DFT results

Q: What does MACE-MPA-0 (machine-learned potential) give for Cd2Hg2ZnSe3S2 (Cm)?
A: The shear modulus (Hill average) is 14.97 GPa, the Young's modulus (Hill average) is 40.42 GPa, the highest zone-centre vibration of the computed cell is 257.4 cm⁻¹, the energy of mixing from Cd2Hg2ZnS5 and Cd2Hg2ZnSe5 in the Cm structure is 4.575 meV/atom, the Poisson's ratio (Hill average) is 0.350 and the longitudinal speed of sound in a polycrystal is 3.287 km/s.

Q: What does PET-OMat-S (machine-learned potential) give for Ti4CoCu3 (I4mm)?
A: The shear modulus (Hill average) is 58.48 GPa, the Young's modulus (Hill average) is 153.0 GPa, the elastic constant C11 is 230.6 GPa, the elastic constant C12 is 68.10 GPa, the elastic constant C13 is 105.2 GPa and the elastic constant C33 is 179.3 GPa.

Task: estimate the PET-OMat-S (machine-learned potential) result for WMo2Ru5 (Fmm2).
Answer: shear modulus (Hill average) 120.5 GPa, Young's modulus (Hill average) 315.3 GPa, Poisson's ratio (Hill average) 0.308, longitudinal speed of sound in a polycrystal 5.884 km/s, transverse speed of sound in a polycrystal 3.099 km/s and elastic Debye temperature 422.3 K

Task: estimate the HSE06 hybrid DFT result for CdInGaSiAs4 (I-4).
Answer: shear modulus (Hill average) 37.24 GPa, Young's modulus (Hill average) 94.23 GPa, energy of mixing from CdIn2SiAs4 and CdGa2SiAs4 in the I-42m structure -1.334 meV/atom, Poisson's ratio (Hill average) 0.265, longitudinal speed of sound in a polycrystal 4.710 km/s and transverse speed of sound in a polycrystal 2.662 km/s

Q: What does EAM (force field) give for PdCu2Ag6 (Immm)?
A: The shear modulus (Hill average) is 36.83 GPa, the Young's modulus (Hill average) is 99.92 GPa, the highest zone-centre vibration of the computed cell is 174.3 cm⁻¹, the energy of mixing from PdCu8 and PdAg8 in the I4/mmm structure is 28.16 meV/atom, the Poisson's ratio (Hill average) is 0.356 and the longitudinal speed of sound in a polycrystal is 4.009 km/s.

Task: estimate the DFT (PBEsol) result for InGa5As3Sb3 (Cm).
Answer: shear modulus (Hill average) 32.01 GPa, Young's modulus (Hill average) 80.80 GPa, Poisson's ratio (Hill average) 0.262 and Vickers hardness (empirical estimate) 4.834 GPa

Task: estimate the MACE-MPA-0 (machine-learned potential) result for La8Sb5S3 (R-3m).
Answer: shear modulus (Hill average) 31.60 GPa, Young's modulus (Hill average) 80.08 GPa, elastic constant C11 96.03 GPa, elastic constant C12 32.08 GPa, elastic constant C13 44.21 GPa and elastic constant C33 82.65 GPa

Task: estimate the DFT (PBEsol) result for GaAl3PSb3 (Amm2).
Answer: shear modulus (Hill average) 32.76 GPa, Young's modulus (Hill average) 83.04 GPa, Poisson's ratio (Hill average) 0.267 and Vickers hardness (empirical estimate) 4.947 GPa

Task: estimate the PET-OMAD-S (machine-learned potential) result for BaGaSnSb3 (P21/m) (remark: doubtful: it relaxed to a cell whose proportions differ from the given one's by over 8%).
Answer: shear modulus (Hill average) 9.91 GPa, Young's modulus (Hill average) 26.47 GPa, Poisson's ratio (Hill average) 0.335, longitudinal speed of sound in a polycrystal 2.548 km/s, transverse speed of sound in a polycrystal 1.268 km/s and elastic Debye temperature 134.8 K

Q: What does MACE-MPA-0+D3(BJ) (machine-learned potential) give for LiSr4Bi3O12 (Im-3m)?
A: The shear modulus (Hill average) is 52.24 GPa, the Young's modulus (Hill average) is 132.2 GPa, the elastic constant C11 is 198.2 GPa, the elastic constant C12 is 42.00 GPa, the elastic constant C44 is 39.70 GPa and the highest zone-centre vibration of the computed cell is 741.1 cm⁻¹.

Q: What does PET-OMat-S (machine-learned potential) give for HfZr3Ti2Ni2 (I4mm)?
A: The shear modulus (Hill average) is 37.69 GPa, the Young's modulus (Hill average) is 101.8 GPa, the highest zone-centre vibration of the computed cell is 238.5 cm⁻¹, the energy of mixing from Hf2TiNi and Zr2TiNi in the P4/mmm structure is -0.799 meV/atom, the Poisson's ratio (Hill average) is 0.351 and the longitudinal speed of sound in a polycrystal is 4.634 km/s.

Q: What does MACE-MPA-0 (machine-learned potential) give for Fe4Al3 (I4/mmm)?
A: The shear modulus (Hill average) is 64.92 GPa, the Young's modulus (Hill average) is 166.2 GPa, the elastic constant C11 is 164.1 GPa, the elastic constant C12 is 111.3 GPa, the elastic constant C13 is 102.1 GPa and the elastic constant C33 is 175.9 GPa.

Task: estimate the DFT (PBEsol) result for KBaBi (P63/mmc).
Answer: shear modulus (Hill average) 13.13 GPa, Young's modulus (Hill average) 32.97 GPa, elastic constant C11 41.35 GPa, elastic constant C12 21.99 GPa, elastic constant C13 8.28 GPa and elastic constant C33 43.49 GPa

Q: What does DFT-LDA give for KNaLiRhH6 (F-43m)?
A: The shear modulus (Hill average) is 26.67 GPa, the Young's modulus (Hill average) is 65.75 GPa, the highest zone-centre vibration of the computed cell is 1913 cm⁻¹, the energy of mixing from Na2LiRhH6 and K2LiRhH6 in the Fm-3m structure is 13.85 meV/atom, the Poisson's ratio (Hill average) is 0.233 and the longitudinal speed of sound in a polycrystal is 5.111 km/s.

Q: What does PET-OMat-S (machine-learned potential) give for AuGeP2 (I-42d)?
A: The shear modulus (Hill average) is 24.68 GPa, the Young's modulus (Hill average) is 67.01 GPa, the elastic constant C11 is 97.55 GPa, the elastic constant C12 is 75.14 GPa, the elastic constant C13 is 66.39 GPa and the elastic constant C33 is 95.30 GPa.

Q: What does PET-OMat-S (machine-learned potential) give for Fe5Co3B8 (Cm)?
A: The shear modulus (Hill average) is 138.5 GPa, the Young's modulus (Hill average) is 354.8 GPa, the highest zone-centre vibration of the computed cell is 734.2 cm⁻¹, the energy of mixing from FeB and CoB in the Pnma structure is 15.21 meV/atom, the Poisson's ratio (Hill average) is 0.281 and the longitudinal speed of sound in a polycrystal is 7.971 km/s.